[rVV10] MoI₃ (molybdenum triiodide) (Pmmn), Moᵢ[0], 32-atom simulation cell: calculated widest band gap in the vicinity of the Fermi level = 0.750 eV, calculated gap between the highest occupied and lowest unoccupied levels = 0.750 eV
[DFT-PBEsol] W₆V₂CN₇ (P3m1): density of electronic states g(E) within roughly 0.4 eV on either side of the Fermi level = 0.431 states/eV per atom, Voigt–Reuss–Hill shear modulus = 223.4 GPa, modulus of elasticity (Hill average) = 563.0 GPa, elastic stiffness constant C11 = 709.3 GPa, elastic stiffness constant C12 = 197.9 GPa, elastic stiffness constant C13 = 224.0 GPa
[DFT-PBEsol] Cd₂BeSeTe₂(100) surface (I-4m2), film thickness 4.2 Å: ionization potential = 5.17 eV
[MS-PBEl] PtSi (platinum silicide) (I4/mcm), (110) slab, film thickness 11.6 Å (remark: doubtful: it includes the strain energy of another functional's geometry): E_surf = 0.92 J m⁻²
[r²SCAN+SOC] GaNiHf(10-10) surface (P-62m), film thickness 5.9 Å: density of electronic states g(E) within roughly 0.2 eV on either side of the Fermi level = 0.908 states/eV per atom
[DFT-r2SCAN] Pt₄Ru₅(001) surface (I4/mmm), film thickness 3.8 Å: average nearest-neighbor distance ⟨dNN⟩ = 2.508 Å, z_max − z_min of the slab's atomic positions = 2.092 Å, shortest interatomic distance = 2.438 Å
[DFT-PBEsol] NiFr₂Cl₆ (Fm-3m), Va_Cl[0], 36-atom simulation cell: net spin magnetic moment per cell = 1 μB, largest on-site spin moment = 0.635 μB
[DFT-r2SCAN] KAsSeO₆(11-20) surface (P312), film thickness 4.8 Å: E_surf = 0.43 J m⁻²
[DFT-HSE06] Zn₂SiF₈ (C2/m), O_F (2-fold site), substituted fraction x = 1/24 (remark: doubtful): calculated widest band gap in the vicinity of the Fermi level = 3.510 eV
[MACE-MPA-0 (machine-learned potential)] Cu₂RhFe (I-4m2): volume = 12.7 Å³ per atom
[r²SCAN+SOC] Pd₂Nb (Immm): density of electronic states g(E) within roughly 0.4 eV on either side of the Fermi level = 0.604 states/eV per atom
[DFT-PBEsol] CrK₂FrO₄(100) surface (I-42m), film thickness 9.6 Å (remark: doubtful: the cell isn't fully relaxed): E_surf = 0.34 J m⁻²
[DFT-HSE06] Al₃InP₃As (P1), Ge_Al (site 2 of 3), substituted fraction x = 1/12 (remark: doubtful: it includes the strain energy of another functional's geometry): substitutional energy = 2.42 eV
[DFT-PBEsol] W₂ZrHfC₄ (C2/m) (remark: without LO-TO splitting): ω_max(Γ) = 694 1/cm
[DFT-HSE06] MgSc2Pd4Sn (R-3m), (11-20) surface, 11.4 Å film: density of electronic states g(E) within roughly 0.2 eV on either side of the Fermi level = 0.363 states/eV per atom
[r²SCAN+D3(BJ)] AlInSe₃ (R3m) (remark: without LO-TO splitting): ω_max(Γ) = 428 1/cm
[DFT-PBEsol] Mo2GaC, (10-10) film, about 8 Å thick, with Sn for the outermost Ga: density of electronic states g(E) within roughly 0.2 eV on either side of the Fermi level = 0.679 states/eV per atom
[MACE-MPA-0 (machine-learned potential)] ordered Ba₁.₅Ca₀.₅Mg (P4/mmm), Va_Mg[0], 24-site supercell, all Δμ = 0 relative to the elemental phases: ΔEf = 0.45 eV
[HSE12s] Ag₂MgGeO₄ (I-4): calculated direct gap Eg,dir = 2.426 eV, hole conductivity effective mass (directional harmonic mean) = 2.483 m₀
[DFT-HSE06] Nb5W4Mo (P4/mmm), (110) surface, 9.1 Å film (remark: doubtful): density of electronic states g(E) within roughly 0.2 eV on either side of the Fermi level = 0.588 states/eV per atom
[DFT (LDA)] Cu₃Ni (I4/mmm), Hᵢ[0], copper-rich, 32 atoms/cell (remark: doubtful: it includes the strain energy of another functional's geometry): ΔEf = -0.37 eV
[DFT-PBEsol] CuAl5 (Pmmm), (110) surface, 11.2 Å film: E_surf = 0.94 J m⁻²
[DFT-r2SCAN] GaFeKH₆ (C2) (remark: doubtful): lattice constant c = 5.880 Å, mean nearest-neighbour (NN) distance of gallium for a coordination number of 6 = 1.836 Å
[DFT-HSE06] In₃Zr₅(110) surface (Fmmm), film thickness 5.1 Å (remark: doubtful: it includes the strain energy of another functional's geometry): E_surf = 1.42 J m⁻²